Within HSE06 on r2SCAN geometries, an O atom (bonded to 3 In and 1 Zn; 2.98 Å from the defect) at an O vacancy holding two H (charge 0; as two H on metals; the missing O was bonded to 3 In; nearest metals In at 2.0 Å, In at 2.1 Å, In at 2.2 Å, In at 3.3 Å and Zn at 3.3 Å) in amorphous ternary oxide containing indium and zinc in a mole ratio of 5 to 1 (remark: such values missed their lab check; a learned potential made the glass) is found to have a quadrupole coupling C_Q of ¹⁷O of -1.99 MHz. C_i near the SiO₂/4H-SiC(112̄0) interface (interface 2, 2.5 Å inside the a-SiO₂, the +2 charge state binding to 2 O and 1 Si, the -2 state to 2 O and 1 Si) was studied in TASK (remark: one site in one model; includes a wider rearrangement of the stack; its rebonding leaves an atom further out short of a bond; the same calculation in HSE06 missed its lab check), where its transition level above valence band of 4H-SiC (0/-1) equals 2.70 eV. Within HSE06+D3(BJ)//r2SCAN+rVV10, a 4-atom Ta cluster on bare β-Si3N4(0001) (lowest form found, unreacted with the surface) (remark: the same calculation in r2SCAN+rVV10 missed its lab check; an atom lies within the surface; rests on an intact structure that is metastable against reacting with the surface; the surface is metastable, as it has a lower form) is found to have a binding energy per atom against free atoms (positive if bound) of 7.72 eV and an energy to split into adsorbed clusters of 2 and 2 atoms of 0.24 eV. Within RPBE//r2SCAN+rVV10, the etch reaction CrF3(s) + CH4(g) → CrF2(CH3)(g) + HF(g) of bulk CrF3 (R-3c) (remark: only r2SCAN+rVV10 has a lab check's verdict) is found to have an overall reaction energy per atom removed of 3.08 eV.